## SrMn2O4 in C2/c
WC results
harmonic mean of the directional hole effective masses: 2.165 mₑ
largest local magnetic moment (spin contribution): 3.570 μB

## Pd3Bi2Se2 in C2/m, -1% biaxial strain in the (100) plane
DFT (PBE) results
density of electronic states g(E) within roughly 0.4 eV on either side of the Fermi level: 0.336 states/eV per atom
strain energy E_s: 1.086 meV per atom
average of the two in-plane principal stresses (tension taken as positive): -0.658 GPa

## AlGaO3 in R3m, biaxially strained by -2% in the (0001) plane
PBE+D4 results
volume per atom: 10 Å³ per atom

## Hf2Ta3C5 in R-3m, +1% biaxial strain in the (0001) plane
DFT (PBEsol) results
lattice strain Δd/d_0 of the (0001) planes: -0.621 %